Calculated properties

A neutral S-on-Sn antisite (SSn) in HfSnTe3S (space group #6) (24-atom simulation cell) was studied in r2SCAN+rVV10 (remark: doubtful: the average over energy may be far from the value at the Fermi level itself, and can even change the other way), where its average DOS within approximately ±0.4 eV of the Fermi level equals 0.234 states/eV per atom.
Vanadium replacing W (next to 1 Ge and 9 Si) in W3GeSi5 (space group #42) (substituted fraction x = 1/9) was studied in PBEsol (remark: doubtful), where its average DOS within approximately ±0.4 eV of the Fermi level equals 0.191 states/eV per atom.
rock-salt zinc sulfide (space group #225) was studied in AM05 (remark: doubtful), where its average DOS within approximately ±0.4 eV of the Fermi level equals 0.097 states/eV per atom.
Within LDA, TaNbC (space group #156) is found to have an average DOS within approximately ±0.4 eV of the Fermi level of 0.386 states/eV per atom.